## NH4At (110) [#215], t_film = 12.3 Å
r²SCAN+D3(BJ) results
computed smallest direct gap: 2.899 eV

## Ti2HgBr4 (010) [#12], t_film = 3.4 Å
HISS results
computed smallest direct gap: 2.090 eV

## BaMgAsF (100) [#129], t_film = 6.5 Å
HSE06 results
computed smallest direct gap: 1.705 eV

## ordered W0.2Mo0.8S0.8Se1.2 [#8]
HSE12 results
computed smallest direct gap: 2.179 eV
hole eff. mass (directional harmonic avg.): 0.747 m0